DFT results

Crystal; Symmetry; Case; Method; Remark; Result
electron-impact dissociative attachment of RuOCl4 gas forming RuCl4 and O⁻; -; -; PBE0-D3(BJ)//ωB97X-D3(BJ); "not checked against measurements; a ground state's spin is unsure"; thermochemical threshold energy at 0 K 1.71 eV
a-InGaZnO (In:Ga:Zn = 2:1:1); -; "In atom (bonded to 6 O; 3.99 Å from the defect) at an O vacancy holding one H (charge +1; as H on metal; the missing O was bonded to 3 In and 1 Zn; nearest metals In at 1.9 Å, In at 2.5 Å, Zn at 2.6 Å, In at 2.7 Å and In at 3.3 Å)"; r2SCAN; "such values missed their lab check, which had only other elements; a learned potential made the glass; includes a lasting rearrangement of the glass"; "quadrupole coupling C_Q of ¹¹⁵In -250 MHz; field-gradient asymmetry η 0.19"
wurtzite GaN; P63mc; Mn on Ga's site, charge +2, spin 1, about C3v symmetry, nucleus: Ga with 4 N at 1.93 to 2.04 Å, 3.21 Å from the atom with the most spin, mean of 3 alike; HSE06; the isotropic part lacks core polarization; "principal ⁶⁹Ga hyperfine value (smallest in size) 19.9 MHz; principal ⁶⁹Ga hyperfine value (middle in size) 20.0 MHz; principal ⁶⁹Ga hyperfine value (largest in size) 25.1 MHz"
N interstitial at the Σ5 (210)[001] symmetric tilt grain boundary in CsCl-type RuAl; -; area per solute atom of 1.19 nm²; PBEsol; not checked against measurements; Rice-Wang change in the work of separation per solute atom (negative if embrittling) (solute at its most stable site on either fracture surface) -1.18 eV
clean Ru(0001); -; "isopropoxodimethylaluminium adsorbed on a full inhibitor layer of butanethiol (bound by BuSH → C4H9S* + ½ H2; 5.7 per nm²), in-plane cell area 1.57 nm², pressure of the gas 10 Pa"; transition-state theory on optB88-vdW//r²SCAN+rVV10; "not checked against measurements; with estimated vibrations"; log10 of the equilibrium fractional coverage by the intact molecule, ignoring reactions (250 °C) -8.7
bare Re(0001); -; recoil ejection of Re from the surface, kick along the outward normal to the Re atom, which has 9 Re-Re bonds to the surface and is outermost, 0.79 nm² cell at 0 K; PBEsol on r²SCAN geometries; the same calculation in r2SCAN missed its lab check on differences between elements' cohesive energies; frozen-atom removal energy (to take neutral Re far away with every atom frozen) 11.77 eV
InGaZnO4 quenched into the amorphous state at 3 K ps⁻¹; -; "O atom (neighbours Ga at 1.86 Å (which has 4 O), Zn at 1.98 Å (5 O), Ga at 2.09 Å (6 O), In at 2.39 Å (3 O); 3.49 Å from the defect) at an O vacancy (charge 0; the missing O was bonded to 1 In, 1 Ga and 2 Zn; nearest metals In at 1.5 Å, Ga at 1.8 Å, Zn at 2.2 Å, Zn at 2.7 Å and Ga at 3.5 Å), 1 eV line broadening, absolute energy scale set by the measured peak of ZnO"; r²SCAN with half a core hole; "not checked against measurements; a learned potential made the glass; includes a lasting rearrangement of the glass"; "peak cross-section of the O K-edge absorption (1st of 2 peaks) 1.28 Mb; peak cross-section of the O K-edge absorption (2nd of 2 peaks) 0.93 Mb"
gas-phase reaction InCl2(NEtMe) → InCl2(NHMe) + C2H4; -; -; ωB97M(2)//PBE0-D3(BJ); not checked against measurements; reaction enthalpy at 298 K 84.8 kJ/mol